Simulation summary

1. surface reaction CH₃CH₂I_ads → CH₂CH₂I_ads + H_ads on Mo(110) with 1.8 × 10¹⁴ cm⁻² of preadsorbed CH₂CHCHCH₂, in-plane cell area 1.12 nm²: RPBE//rev-vdW-DF2 (remark: the layer has a lower arrangement that the search missed; the clean surface's value is doubtful; the saddle is mainly another motion than the bond's breaking; further bonds break past the saddle) energy of the transition state less that on the clean surface, both relative to the gas 0.32 eV
2. Rh(acac)3(ads) → Rh(CH₃C(O)CHC(CH₂)O)(acac)2(ads) + H(ads) on Zn-precovered Rh(111) (15.9 Zn/nm²), 1.57 nm² cell, acac: acetylacetonate: optB88-vdW//rev-vdW-DF2 (remark: the same calculation in rev-vdW-DF2 missed its lab check on clean surfaces' barriers; it binds differently on the clean surface) energy of the transition state less that on the clean surface, both relative to the gas 3.04 eV
3. reaction Al(CH3)2Cl* → Al(CH3)Cl* + CH3* on Al/Sc-terminated Al3Sc(111) precovered with 2.5 (MeCp) per nm², in-plane cell area 2.03 nm²: rev-vdW-DF2 (remark: this method missed its lab check on clean surfaces' barriers; the surface itself rearranges; the layer rearranges into a higher form than its reference, and a lower one may exist; may include a further rebuilding of the surface; the clean surface's cell may differ in width) energy of the transition state less that on the clean surface, both relative to the gas 0.65 eV
4. Si₂Cl₆* → 2SiCl₃* step on Si-terminated CoSi₂(111) + 8.1 Cl/nm², in-plane cell area 1.12 nm²: rev-vdW-DF2 (remark: this method missed its lab check on clean surfaces' barriers; the barrier may be too high, as the path starts above the reactants' lowest state; the layer rearranges into a higher form than its reference, and a lower one may exist; only an estimate, as no saddle converged; the clean surface's value is doubtful; further bonds break past the saddle) energy of the transition state less that on the clean surface, both relative to the gas 4.28 eV
5. reaction SiHCl₃* → SiHCl₂* + Cl* on Si-terminated IrSi(011) (axes b < a < c) precovered with 19.1 Ir per nm², in-plane cell area 1.57 nm²: optB88-vdW//rev-vdW-DF2 (remark: the same calculation in rev-vdW-DF2 missed its lab check on clean surfaces' barriers; the surface itself rearranges; the clean surface's value is doubtful; the saddle is mainly another motion than the bond's breaking; it binds differently on the clean surface) energy of the transition state less that on the clean surface, both relative to the gas -0.07 eV
6. CH₃OH* → CH₃O* + H* on Ru(101̄5) with 0.6 p-cymene molecules per nm² preadsorbed, 1.69 nm² cell, cymene: p-cymene: r²SCAN+rVV10//rev-vdW-DF2 (remark: the same calculation in rev-vdW-DF2 missed its lab check on clean surfaces' barriers; the search may have missed a lower arrangement of the layer; the clean surface's cell may differ in width) energy of the transition state less that on the clean surface, both relative to the gas 0.26 eV
7. Al(CH₃)₂Cl* dissociation into Al(CH₃)₂* and Cl* on Al-terminated Al₃Ta(110) with 7.2 preadsorbed Br atoms per nm², in-plane cell area 1.4 nm²: rev-vdW-DF2 (remark: this method missed its lab check on clean surfaces' barriers; the layer has a lower arrangement that the search missed; the surface itself rearranges; counts from the reactant's rearranged layer; may include a further rebuilding of the surface; the clean surface was searched harder than the layer; it binds differently on the clean surface; the clean surface's value is doubtful) energy of the transition state less that on the clean surface, both relative to the gas 0.99 eV
8. reaction Ir(MeCp)(chd)* → Ir(chd)* + (MeCp)* on Ir(211) precovered with 7.7 CO per nm², 1.82 nm² cell, chd: 1,3-cyclohexadiene: r²SCAN+rVV10//rev-vdW-DF2 (remark: the same calculation in rev-vdW-DF2 missed its lab check on clean surfaces' barriers; it binds differently on the clean surface) energy of the transition state less that on the clean surface, both relative to the gas 2.49 eV
9. reaction SiH₂I₂* → SiH₂I* + I* on Ru/Si-terminated CsCl-type RuSi(110) precovered with 14.4 Si per nm², in-plane cell area 0.97 nm²: RPBE//rev-vdW-DF2 (remark: it binds differently on the clean surface; the clean surface's value is doubtful) energy of the transition state less that on the clean surface, both relative to the gas 1.68 eV
10. the reaction Ti(CH3)2Cp2* → Ti(CH2)(CH3)Cp2* + H* on Si-terminated C54-TiSi2(111) precovered with 17.6 Ti per nm², 1.82 nm² cell: optB88-vdW//rev-vdW-DF2 (remark: the same calculation in rev-vdW-DF2 missed its lab check on clean surfaces' barriers; the program warned about an electronic state; it binds differently on the clean surface) energy of the transition state less that on the clean surface, both relative to the gas -2.33 eV
11. the reaction AlH(CH3)2* → Al(CH3)2* + H* on Al/Ni-terminated NiAl(110) precovered with 3.7 (Cp) per nm², 1.64 nm² cell: optB88-vdW//rev-vdW-DF2 (remark: the same calculation in rev-vdW-DF2 missed its lab check on clean surfaces' barriers; the layer rearranges into a higher form than its reference, and a lower one may exist; the clean surface's cell may differ in width) energy of the transition state less that on the clean surface, both relative to the gas 0.62 eV
12. Si₂Cl₆* → 2 SiCl₃* over Si-precovered, Si-terminated NiSi₂(111) at an extra Si density of 15.6 nm⁻², in-plane cell area 1.15 nm²: optB88-vdW//rev-vdW-DF2 (remark: the same calculation in rev-vdW-DF2 missed its lab check on clean surfaces' barriers; a lower path, on which other bonds change too, may exist; only an estimate, as no saddle converged; the clean surface's value is doubtful; further bonds break past the saddle; it binds differently on the clean surface) energy of the transition state less that on the clean surface, both relative to the gas 1.13 eV
13. reaction SiCl* → Cl* + Si* on Si-terminated NbSi2(10-12) precovered with 3.9 N per nm², in-plane cell area 1.53 nm²: optB88-vdW//rev-vdW-DF2 (remark: the same calculation in rev-vdW-DF2 missed its lab check on clean surfaces' barriers; the layer has a lower arrangement that the search missed; the surface itself rearranges; the search may have missed a lower arrangement of the layer) energy of the transition state less that on the clean surface, both relative to the gas -0.05 eV
14. reaction Pt(CH3)3(Cp)* → Pt(cyclo[CCHCHCHCH])(CH3)3* + H* on Si-terminated PtSi(011) (axes b < a < c) precovered with 3.8 N(CH3)2 per nm², in-plane cell area 1.58 nm²: r²SCAN+rVV10//rev-vdW-DF2 (remark: the same calculation in rev-vdW-DF2 missed its lab check on clean surfaces' barriers; it binds differently on the clean surface) energy of the transition state less that on the clean surface, both relative to the gas 0.65 eV
15. SiH₃CH₃_ad → CH₃_ad + SiH₃_ad on Br-precovered Mo₃Si(110) (Si-term., 7.4 Br_ad/nm²), in-plane cell area 1.35 nm²: rev-vdW-DF2 (remark: this method missed its lab check on clean surfaces' barriers; it binds differently on the clean surface) energy of the transition state less that on the clean surface, both relative to the gas 1.57 eV
16. reaction SiHCl₃* → SiHCl₂* + Cl* on Ni/Si-terminated NiSi(111) precovered with 1.9 (EtCp) per nm², in-plane cell area 1.54 nm²: RPBE//rev-vdW-DF2 (remark: the layer rearranges into a higher form than its reference, and a lower one may exist; the clean surface was searched harder than the layer; the clean surface's cell may differ in width) energy of the transition state less that on the clean surface, both relative to the gas 0.59 eV
17. SiH₂Cl₂* → SiH₂Cl* + Cl* step on Si-terminated TaSi₂(101̄2) at a N(CH₃)₂ precoverage of 3.9 nm⁻², in-plane cell area 1.53 nm²: rev-vdW-DF2 (remark: this method missed its lab check on clean surfaces' barriers; the layer rearranges into a higher form than its reference, and a lower one may exist; it binds differently on the clean surface; further bonds break past the saddle) energy of the transition state less that on the clean surface, both relative to the gas 1.04 eV
18. the reaction Ni(CH2CHCH2)2* → Ni(CH2CHCH2)(CH2CHCH)* + H* on Ni-terminated δ-Ni2Si(100) (axes b < a < c) precovered with 13.4 Si per nm², 1.05 nm² cell: r²SCAN+rVV10//rev-vdW-DF2 (remark: the same calculation in rev-vdW-DF2 missed its lab check on clean surfaces' barriers; the surface itself rearranges; it binds differently on the clean surface) energy of the transition state less that on the clean surface, both relative to the gas 0.51 eV
19. cleavage of SiH₃Cl* into SiH₃* and Cl* on the (100) face of Co/Si-terminated CoSi predosed with 0.6 iPr-dad per square nanometre, 1.56 nm² cell, iPr-dad: 1,4-diisopropyl-1,4-diazabutadiene: optB88-vdW//rev-vdW-DF2 (remark: the same calculation in rev-vdW-DF2 missed its lab check on clean surfaces' barriers; the clean surface's value is doubtful; the clean surface's cell may differ in width) energy of the transition state less that on the clean surface, both relative to the gas -0.14 eV
20. reaction Mo(N(CH3)2)4* → Mo(CH3NCH2)(N(CH3)2)3* + H* on Si-terminated tetragonal MoSi2(112) precovered with 3.6 N(CH3)2 per nm², in-plane cell area 1.65 nm²: optB88-vdW//rev-vdW-DF2 (remark: the same calculation in rev-vdW-DF2 missed its lab check on clean surfaces' barriers; the clean surface was searched harder than the layer; it binds differently on the clean surface) energy of the transition state less that on the clean surface, both relative to the gas 2.04 eV
21. decomposition of WOF₄* to WF₄* + O* over silicon-terminated tetragonal WSi₂(112) with preadsorbed chlorine (6.4 atoms/nm²), in-plane cell area 1.24 nm²: rev-vdW-DF2 (remark: this method missed its lab check on clean surfaces' barriers; the layer has a lower arrangement that the search missed; the saddle has no imaginary mode on a rigid slab; the surface itself rearranges; may include a further rebuilding of the surface; it binds differently on the clean surface; the clean surface's value is doubtful) energy of the transition state less that on the clean surface, both relative to the gas 0.52 eV